Computed values

Compound; Space group; System; Functional; Remark; Result
trigonal barium magnesium tantalum sulfide Ba3MgTa2S9; P-3m1, #164; -; MACE-MPA-0 (machine-learned potential); -; lowest zone-center optical phonon frequency (negative if imaginary) -50.88 1/cm
ZrBi; P213; -; PBEsol; -; lowest zone-center optical phonon frequency (negative if imaginary) 72.39 1/cm
double perovskite Ba2YNbO6; -; uniaxial strain ε = +0.5% along [111]; PBEsol; -; "lowest zone-center optical phonon frequency (negative if imaginary) -102.3 1/cm; mean clamped-ion dielectric constant 4.877; polarization-averaged long-wavelength refractive index 2.208; optical anisotropy Δn (ne − no) 0.001"
AgAuGa2Te8; P-1; -; PET-MAD-S 1.6 (machine-learned potential); -; lowest zone-center optical phonon frequency (negative if imaginary) 40.82 1/cm
Cs2CuAuI6; I4/mmm; -; PET-OMAD-S (machine-learned potential); -; lowest zone-center optical phonon frequency (negative if imaginary) 17.54 1/cm
monoclinic Ca-Pd-In-Sn compound Ca2Pd2InSn3; Cm, #8; -; PET-OMat-S (machine-learned potential); -; lowest zone-center optical phonon frequency (negative if imaginary) 59.62 1/cm
monoclinic Au-Ag compound Au8Ag3; C2/m, #12; -; EAM (force field); -; lowest zone-center optical phonon frequency (negative if imaginary) 40.00 1/cm
BaMn4O7; P63/m; -; SevenNet-0 (machine-learned potential); not the ground state; lowest zone-center optical phonon frequency (negative if imaginary) 38.40 1/cm
triclinic C10H20MgO12; P-1, #2; at a pressure of 1 GPa; r2SCAN+D3(BJ); -; lowest zone-center optical phonon frequency (negative if imaginary) 67.49 1/cm
rhombohedral Rh-Ir compound Rh4Ir; R-3m, #166; -; PBEsol; -; lowest zone-center optical phonon frequency (negative if imaginary) 81.24 1/cm
C10H6N4O4; Fmmm; at 1.5 GPa; PET-MAD-S 1.6+D3(BJ) (machine-learned potential); -; lowest zone-center optical phonon frequency (negative if imaginary) 96.48 1/cm
InBr; Cmcm; -4.5% biaxial strain in the (010) plane; PET-OMAD-S+D3(BJ) (machine-learned potential); -; lowest zone-center optical phonon frequency (negative if imaginary) 28.93 1/cm
orthorhombic tin platinum sulfide SnPtS4; Imma, #74; -; PET-OMat-S (machine-learned potential); -; lowest zone-center optical phonon frequency (negative if imaginary) 73.64 1/cm
rhombohedral rubidium rhodium selenide RbRhSe2; R-3m, #166; -; LDA; -; lowest zone-center optical phonon frequency (negative if imaginary) 86.46 1/cm
rhombohedral Ru-Ir-Cu compound Ru3Ir2Cu2; R-3m, #166; -; MACE-MPA-0 (machine-learned potential); -; lowest zone-center optical phonon frequency (negative if imaginary) 42.12 1/cm
monoclinic GeBiSe; C2/m, #12; -; PET-MAD-S 1.6+D3(BJ) (machine-learned potential); -; lowest zone-center optical phonon frequency (negative if imaginary) 36.17 1/cm